Relaxed structures from a DFT study of interstitial Ag at the S core of the 30° Shockley partial in ZnS (F-43m)

They can include metastable forms and reference structures, such as a clean host or a free molecule. Learned potentials proposed many of the starting structures, and made any amorphous part.

The defect in the dipole's cell (AgS288Zn288, charge -1), relaxed in r2SCAN:
577
Lattice="20.4859 -18.6917 0.9476 19.2474 18.6917 -1.1336 0 0 15.2456" pbc="T T T"
S 10.457 8.92 -0.546
S 23.712 8.941 -0.453
Zn 12.669 9.69 -0.452
Zn 25.904 9.736 -0.542
S 12.687 12.035 -0.451
S 25.889 12.051 -0.507
S 14.917 5.808 -0.39
S 21.561 5.827 -0.372
Zn 17.12 6.585 -0.363
Zn 23.753 6.613 -0.439
S 17.097 8.924 -0.395
Zn 19.3 9.707 -0.398
S 19.299 12.042 -0.377
Zn 14.896 12.815 -0.38
Zn 21.5 12.833 -0.415
S 21.519 15.163 -0.351
Zn 21.642 3.495 -0.292
Zn 17.155 15.947 -0.296
Zn 13.019 0.342 -0.051
Zn 19.618 0.384 -0.104
S 15.383 -3.511 0.141
Zn 17.564 -2.726 0.077
Zn 24.209 -2.721 0.097
S 28.759 -3.416 0.188
S 13.256 -6.633 0.333
Zn 28.739 -5.774 0.303
Zn 11.034 -2.765 0.314
Zn 8.861 -5.92 0.499
S 8.867 -3.628 0.529
S 35.43 -3.538 0.643
Zn 31.014 -2.726 0.575
Zn 29.304 0.609 0.568
Zn 4.474 -2.725 0.714
S 4.465 -0.39 0.783
S 37.767 -0.405 0.768
Zn 35.581 0.38 0.818
Zn 2.329 0.424 0.891
Zn 9.219 0.363 0.858
S 31.36 -0.459 0.993
S 35.745 2.717 0.997
Zn 4.844 3.504 1.125
Zn 31.432 3.566 1.134
S 31.457 5.889 1.187
S 9.357 2.664 1.28
Zn 7.143 6.56 1.319
Zn 27.037 6.667 1.341
S 29.267 2.853 1.379
S 11.572 5.767 1.434
S 27.013 8.984 1.357
Zn 24.78 12.814 1.408
Zn 11.605 3.395 1.492
Zn 24.937 3.506 1.508
S 18.246 5.821 1.547
S 24.862 5.84 1.462
Zn 13.778 6.557 1.505
Zn 20.443 6.599 1.529
S 13.777 8.906 1.462
S 20.405 8.931 1.505
Zn 15.983 9.691 1.508
Zn 22.603 9.711 1.457
S 15.998 12.032 1.525
S 22.583 12.037 1.484
Zn 18.203 12.821 1.534
S 16.129 2.711 1.613
S 22.754 2.717 1.618
Zn 18.321 3.487 1.628
S 18.245 15.158 1.603
Zn 20.45 15.959 1.569
S 20.733 -0.398 1.813
S 27.407 -0.341 1.772
Zn 16.319 0.381 1.812
Zn 22.914 0.387 1.773
S 14.16 -0.408 1.865
S 23.087 -15.942 2.046
S 18.687 -3.503 1.99
S 25.37 -3.484 2.019
Zn 14.262 -2.73 2.043
Zn 20.879 -2.727 1.971
Zn 27.572 -2.645 2.036
Zn 18.694 -15.173 2.072
S 18.769 -12.838 2.136
Zn 20.974 -12.053 2.115
S 20.995 -9.716 2.125
Zn 23.203 -8.941 2.138
S 16.556 -6.612 2.132
S 23.195 -6.602 2.089
Zn 18.749 -5.832 2.081
Zn 25.405 -5.824 2.126
S 25.391 -12.848 2.15
Zn 14.402 -12.044 2.214
S 27.633 -9.768 2.221
S 14.392 -9.721 2.241
Zn 16.585 -8.938 2.162
S 29.846 -6.613 2.227
Zn 12.147 -5.864 2.249
S 12.11 -3.56 2.214
S 7.61 -0.592 2.161
Zn 29.837 -8.97 2.292
Zn 9.973 -8.959 2.38
S 9.953 -6.647 2.415
Zn 32.072 -5.888 2.406
Zn 7.74 -2.877 2.413
S 32.123 -3.554 2.486
S 5.517 -3.562 2.606
Zn 34.34 -2.758 2.561
Zn 5.576 0.402 2.671
Zn 38.857 0.398 2.685
S 1.3 -0.392 2.817
S 34.557 -0.425 2.759
Zn 32.405 0.414 2.836
Zn 34.694 3.522 2.918
S 5.963 2.696 3.033
S 32.505 2.738 3.032
Zn 30.348 6.658 3.095
Zn 8.259 3.323 3.227
Zn 28.153 3.623 3.226
S 8.249 5.722 3.23
S 28.139 5.931 3.25
Zn 10.451 6.548 3.323
S 10.454 8.911 3.264
Zn 25.905 9.746 3.27
S 25.888 12.062 3.305
S 12.78 2.681 3.438
S 26.019 2.746 3.444
S 14.921 5.809 3.42
S 21.56 5.832 3.436
Zn 17.123 6.587 3.446
Zn 23.75 6.619 3.364
S 17.1 8.926 3.416
S 23.713 8.947 3.357
Zn 12.668 9.679 3.364
Zn 19.302 9.71 3.412
S 12.691 12.024 3.371
S 19.303 12.046 3.435
Zn 14.902 12.804 3.435
Zn 21.505 12.837 3.398
S 19.451 2.717 3.543
Zn 14.976 3.465 3.497
Zn 21.636 3.501 3.508
S 21.531 15.171 3.465
Zn 17.166 15.94 3.522
Zn 26.189 0.418 3.574
S 17.446 -0.398 3.724
S 24.028 -0.394 3.701
Zn 12.964 0.328 3.731
Zn 19.62 0.389 3.7
S 10.84 -0.46 3.8
S 22.014 -3.498 3.889
Zn 17.567 -2.726 3.886
Zn 24.218 -2.724 3.896
S 19.785 -15.958 3.973
Zn 21.996 -15.165 3.956
S 22.073 -12.828 4.019
Zn 17.682 -12.051 4.048
S 24.314 -9.718 4.048
Zn 19.888 -8.938 4.029
S 19.868 -6.605 3.99
S 26.534 -6.603 4.046
Zn 15.443 -5.835 4.039
Zn 22.07 -5.832 3.984
S 15.387 -3.511 3.953
S 28.753 -3.435 4.003
S 15.487 -12.839 4.113
Zn 24.29 -12.062 4.05
S 17.689 -9.719 4.064
Zn 26.533 -8.957 4.11
S 13.26 -6.636 4.147
Zn 28.742 -5.801 4.11
Zn 10.994 -2.708 4.108
Zn 13.285 -8.953 4.154
S 11.085 -9.716 4.275
Zn 8.847 -5.859 4.329
S 8.807 -3.548 4.375
Zn 30.989 -2.766 4.365
S 35.44 -3.548 4.463
Zn 4.488 -2.724 4.533
Ag 7.781 -0.323 4.458
S 37.796 -0.412 4.599
S 4.575 -0.383 4.658
S 31.206 -0.409 4.698
Zn 2.402 0.409 4.728
Zn 35.629 0.391 4.662
S 35.762 2.723 4.82
Zn 4.856 3.496 4.936
Zn 31.471 3.589 4.935
S 31.449 5.896 4.996
Zn 29.255 0.626 5.062
Zn 7.147 6.561 5.112
S 9.449 2.644 5.217
S 29.258 2.872 5.152
Zn 27.028 6.681 5.155
S 27.012 8.995 5.171
Zn 24.797 12.845 5.221
Zn 11.656 3.461 5.317
Zn 24.904 3.533 5.327
S 11.594 5.807 5.252
S 24.854 5.858 5.275
Zn 13.804 6.577 5.318
Zn 20.445 6.609 5.337
S 13.788 8.92 5.279
S 20.412 8.941 5.316
Zn 15.995 9.697 5.322
Zn 22.609 9.728 5.266
S 16.007 12.036 5.341
S 22.599 12.056 5.296
Zn 18.213 12.822 5.35
S 16.134 2.716 5.422
S 22.738 2.723 5.427
Zn 18.325 3.494 5.434
S 18.25 5.828 5.357
S 18.256 15.159 5.421
Zn 20.461 15.961 5.388
S 14.164 -0.405 5.649
S 20.731 -0.396 5.619
S 27.317 -0.384 5.567
Zn 16.325 0.386 5.606
Zn 22.907 0.396 5.581
Zn 9.959 0.357 5.748
S 18.69 -3.502 5.799
S 25.363 -3.486 5.833
Zn 20.882 -2.726 5.78
S 23.103 -15.949 5.855
Zn 18.712 -15.168 5.889
S 18.773 -12.835 5.949
Zn 20.976 -12.048 5.926
S 20.995 -9.713 5.935
Zn 23.203 -8.939 5.946
S 16.558 -6.611 5.943
S 23.194 -6.6 5.899
Zn 18.752 -5.832 5.892
Zn 25.403 -5.832 5.935
Zn 14.267 -2.727 5.85
Zn 27.579 -2.73 5.87
S 25.395 -12.85 5.953
Zn 14.405 -12.041 6.025
S 27.636 -9.767 6.023
Zn 16.587 -8.938 5.973
S 29.848 -6.611 6.039
S 12.102 -3.55 5.994
S 14.392 -9.721 6.054
Zn 29.84 -8.971 6.102
Zn 12.147 -5.861 6.053
Zn 9.972 -8.946 6.187
S 9.951 -6.631 6.222
Zn 32.072 -5.872 6.213
S 32.11 -3.522 6.284
Zn 7.746 -2.75 6.347
S 5.547 -3.525 6.429
Zn 34.342 -2.761 6.367
S 34.488 -0.416 6.542
Zn 38.884 0.4 6.506
S 1.324 -0.392 6.633
Zn 5.699 0.409 6.616
Zn 32.34 0.424 6.615
Zn 34.69 3.522 6.731
S 7.819 -0.465 6.801
S 5.977 2.736 6.849
S 32.486 2.74 6.837
Zn 30.349 6.665 6.915
S 8.249 5.778 7.042
Zn 8.258 3.402 7.057
Zn 28.127 3.622 7.063
S 28.141 5.923 7.051
Zn 10.459 6.572 7.141
S 10.46 8.93 7.077
Zn 25.904 9.762 7.082
S 25.895 12.078 7.118
S 26.002 2.75 7.246
S 14.937 5.825 7.236
S 21.556 5.84 7.247
Zn 23.741 6.636 7.18
S 17.111 8.934 7.23
S 23.714 8.961 7.169
Zn 12.673 9.698 7.175
Zn 19.312 9.715 7.227
S 12.69 12.045 7.179
Zn 14.904 12.814 7.246
Zn 21.515 12.842 7.214
S 12.818 2.707 7.265
Zn 15.016 3.488 7.319
Zn 21.624 3.511 7.321
Zn 17.139 6.597 7.262
S 19.314 12.05 7.25
S 21.543 15.174 7.283
Zn 17.165 15.947 7.332
Zn 26.16 0.438 7.437
S 19.444 2.72 7.353
S 17.433 -0.396 7.529
S 24.014 -0.397 7.505
Zn 19.606 0.391 7.502
S 11.002 -0.453 7.648
Zn 13.136 0.39 7.568
S 22.01 -3.499 7.7
Zn 17.567 -2.724 7.694
Zn 24.212 -2.73 7.72
S 19.796 -15.956 7.789
Zn 22.007 -15.164 7.763
S 22.075 -12.827 7.827
Zn 19.888 -8.94 7.841
S 19.868 -6.607 7.801
Zn 15.443 -5.835 7.849
Zn 22.07 -5.834 7.797
S 15.385 -3.51 7.758
S 28.749 -3.442 7.828
S 15.481 -12.841 7.924
Zn 17.68 -12.053 7.86
Zn 24.291 -12.057 7.851
S 17.688 -9.722 7.875
S 24.313 -9.714 7.855
Zn 26.53 -8.951 7.91
S 26.53 -6.598 7.856
Zn 28.742 -5.811 7.928
Zn 11.019 -2.778 7.907
Zn 13.284 -8.947 7.966
S 13.257 -6.629 7.954
S 11.082 -9.711 8.081
Zn 8.859 -5.866 8.152
S 8.848 -3.558 8.22
Zn 30.986 -2.757 8.188
S 35.436 -3.537 8.271
Zn 4.496 -2.711 8.357
S 37.77 -0.404 8.394
S 4.563 -0.377 8.491
S 31.179 -0.399 8.492
Zn 35.592 0.39 8.458
Zn 2.405 0.419 8.55
S 35.75 2.722 8.628
Zn 4.849 3.522 8.74
Zn 31.462 3.583 8.767
S 31.446 5.891 8.807
Zn 7.13 6.607 8.911
Zn 29.245 0.629 8.988
S 9.434 2.682 9.003
S 29.246 2.875 8.959
Zn 27.024 6.688 8.963
S 27.013 9 8.975
Zn 24.809 12.86 9.039
Zn 11.649 3.463 9.136
S 11.595 5.813 9.063
S 24.85 5.864 9.08
Zn 13.805 6.584 9.131
S 13.789 8.928 9.087
S 20.419 8.944 9.132
Zn 15.997 9.703 9.133
Zn 22.616 9.734 9.086
S 22.611 12.064 9.112
S 16.148 2.72 9.246
S 22.726 2.724 9.231
Zn 24.889 3.541 9.15
S 18.258 5.831 9.175
Zn 20.453 6.611 9.159
S 16.008 12.042 9.151
Zn 18.214 12.827 9.16
S 18.255 15.163 9.229
Zn 20.461 15.965 9.199
Zn 18.339 3.497 9.258
S 20.703 -0.402 9.419
S 27.291 -0.392 9.358
Zn 9.738 0.361 9.372
Zn 16.355 0.39 9.438
Zn 22.869 0.396 9.382
S 14.192 -0.398 9.499
S 18.684 -3.506 9.607
S 25.355 -3.488 9.649
Zn 20.876 -2.73 9.594
S 23.102 -15.939 9.667
Zn 18.704 -15.171 9.699
Zn 20.975 -12.052 9.736
S 20.994 -9.716 9.747
S 23.191 -6.603 9.711
Zn 18.75 -5.835 9.703
Zn 14.285 -2.728 9.666
Zn 27.572 -2.735 9.707
S 18.769 -12.837 9.759
S 25.389 -12.828 9.762
Zn 14.401 -12.044 9.84
S 27.631 -9.734 9.831
Zn 16.585 -8.941 9.784
Zn 23.203 -8.943 9.758
S 16.557 -6.615 9.751
Zn 25.4 -5.834 9.753
S 12.119 -3.538 9.814
S 14.391 -9.725 9.86
Zn 29.842 -8.962 9.917
S 29.85 -6.606 9.854
Zn 12.155 -5.852 9.869
Zn 9.977 -8.949 10.004
S 9.963 -6.636 10.039
Zn 32.069 -5.857 10.027
S 32.101 -3.513 10.099
Zn 7.777 -2.711 10.146
S 5.575 -3.509 10.239
Zn 34.33 -2.753 10.178
S 34.474 -0.413 10.34
Zn 38.863 0.401 10.308
S 1.305 -0.387 10.438
S 7.812 -0.408 10.396
Zn 5.694 0.44 10.378
Zn 32.312 0.404 10.477
Zn 34.67 3.519 10.545
S 32.477 2.735 10.655
S 5.961 2.762 10.651
Zn 30.344 6.649 10.737
Zn 8.222 3.489 10.821
S 8.235 5.836 10.833
S 28.13 5.936 10.85
Zn 28.118 3.631 10.893
S 10.461 8.935 10.891
Zn 25.91 9.756 10.898
S 25.9 12.074 10.931
S 25.985 2.746 11.039
S 14.931 5.823 11.047
Zn 10.461 6.578 10.954
Zn 23.754 6.626 11.004
S 17.108 8.933 11.041
S 23.719 8.955 10.984
Zn 12.673 9.7 10.986
Zn 19.31 9.717 11.039
S 12.689 12.045 10.986
Zn 21.515 12.845 11.025
S 12.808 2.707 11.072
Zn 15.007 3.485 11.135
S 21.565 5.834 11.064
Zn 17.134 6.596 11.076
S 19.313 12.051 11.06
Zn 14.9 12.818 11.056
S 21.546 15.178 11.091
Zn 17.154 15.947 11.138
Zn 26.101 0.427 11.217
S 19.458 2.718 11.175
Zn 21.643 3.502 11.15
S 10.932 -0.436 11.34
S 23.95 -0.406 11.291
Zn 19.63 0.389 11.333
S 17.456 -0.398 11.354
Zn 13.061 0.39 11.394
S 21.998 -3.508 11.512
Zn 17.574 -2.727 11.51
Zn 24.201 -2.728 11.539
S 19.787 -15.956 11.598
Zn 21.999 -15.164 11.576
S 22.072 -12.827 11.64
S 19.862 -6.612 11.613
Zn 22.064 -5.84 11.611
S 15.396 -3.514 11.572
S 28.757 -3.446 11.636
S 15.477 -12.842 11.736
Zn 17.675 -12.055 11.672
Zn 24.288 -12.057 11.668
S 17.684 -9.723 11.687
S 24.312 -9.715 11.67
Zn 19.885 -8.944 11.653
Zn 26.527 -8.946 11.729
S 26.53 -6.597 11.67
Zn 15.449 -5.838 11.661
Zn 28.742 -5.8 11.743
Zn 11.01 -2.725 11.731
Zn 13.286 -8.958 11.776
S 13.267 -6.641 11.758
S 11.088 -9.727 11.888
Zn 8.86 -5.856 11.958
S 8.846 -3.547 12.018
Zn 30.99 -2.676 12.007
S 35.429 -3.536 12.078
Zn 4.505 -2.704 12.161
S 37.753 -0.405 12.193
S 4.573 -0.37 12.266
S 31.103 -0.366 12.29
Zn 2.408 0.414 12.349
Zn 35.575 0.387 12.261
Zn 9.028 0.343 12.397
S 35.743 2.72 12.437
Zn 4.841 3.516 12.558
Zn 31.393 3.553 12.584
S 31.445 5.879 12.623
S 9.337 2.682 12.724
S 29.21 2.859 12.726
Zn 7.126 6.608 12.734
Zn 27.037 6.665 12.787
S 27.015 8.982 12.788
Zn 24.805 12.856 12.848
Zn 11.59 3.395 12.934
S 11.571 5.77 12.87
S 24.862 5.84 12.899
Zn 13.779 6.56 12.941
S 13.779 8.91 12.896
S 20.415 8.939 12.942
Zn 15.985 9.694 12.943
Zn 22.613 9.729 12.895
S 22.606 12.058 12.921
Zn 24.934 3.507 12.988
S 18.253 5.826 12.986
Zn 20.45 6.606 12.969
S 15.999 12.034 12.96
Zn 18.204 12.822 12.968
S 18.242 15.158 13.035
Zn 20.446 15.96 13
S 27.152 -0.44 13.062
S 16.142 2.714 13.055
S 22.752 2.714 13.057
Zn 18.333 3.491 13.07
Zn 16.336 0.382 13.242
Zn 22.916 0.383 13.229
S 14.178 -0.406 13.29
S 20.731 -0.4 13.252
S 18.685 -3.506 13.426
Zn 20.878 -2.729 13.409
S 23.095 -15.943 13.478
Zn 18.692 -15.172 13.509
Zn 20.971 -12.055 13.549
S 23.182 -6.615 13.524
Zn 18.749 -5.835 13.517
S 25.335 -3.518 13.459
Zn 14.271 -2.732 13.471
Zn 27.541 -2.702 13.478
Zn 29.206 0.607 13.487
S 18.767 -12.838 13.57
S 25.387 -12.833 13.578
S 20.99 -9.72 13.559
S 27.629 -9.733 13.649
Zn 23.199 -8.951 13.574
Zn 16.582 -8.942 13.598
S 16.555 -6.615 13.568
Zn 25.391 -5.848 13.567
S 12.12 -3.564 13.605
Zn 14.391 -12.05 13.655
S 14.389 -9.726 13.676
Zn 29.84 -8.958 13.731
S 29.848 -6.603 13.668
Zn 12.159 -5.867 13.668
Zn 9.979 -8.972 13.807
S 9.97 -6.663 13.828
Zn 32.068 -5.855 13.833
S 32.108 -3.518 13.901
Zn 7.78 -2.716 13.946
S 5.57 -3.514 14.049
Zn 34.329 -2.739 13.988
S 7.813 -0.415 14.139
S 34.478 -0.407 14.148
Zn 38.838 0.402 14.104
S 1.273 -0.392 14.221
Zn 5.682 0.391 14.19
Zn 32.257 0.353 14.241
Zn 34.645 3.504 14.35
S 5.941 2.728 14.466
S 32.462 2.707 14.459
Zn 30.345 6.652 14.542
Zn 8.197 3.445 14.611
S 8.231 5.803 14.644
Zn 28.209 3.594 14.701
S 28.143 5.92 14.678
Zn 10.454 6.56 14.758
S 12.78 2.675 14.868
S 26.049 2.716 14.873
Zn 14.975 3.465 14.936
S 19.454 2.714 14.984
S 10.972 -0.562 15.081
S 24.033 -0.396 15.144
Zn 26.25 0.366 15.058
S 17.441 -0.397 15.166
S 22.006 -3.504 15.326
S 19.783 -15.956 15.406
Zn 21.995 -15.163 15.385
S 19.864 -6.611 15.426
Zn 22.067 -5.837 15.422
S 15.477 -12.851 15.547
S 22.073 -12.827 15.452
Zn 17.671 -12.059 15.483
Zn 24.291 -12.061 15.486
S 17.685 -9.726 15.499
S 24.315 -9.718 15.485
Zn 19.884 -8.944 15.465
S 26.535 -6.601 15.485
Zn 15.44 -5.834 15.474
Zn 13.282 -8.95 15.589
Zn 26.532 -8.952 15.553
S 11.085 -9.72 15.708
